[PBEsol] ZnCuSr2N (P4/mmm) (remark: without LO-TO splitting): top optical phonon = 641 cm-1
[PET-OMat-S (machine-learned potential)] Al6PAs3Sb2 (P3m1) (remark: without LO-TO splitting): top optical phonon = 412 cm-1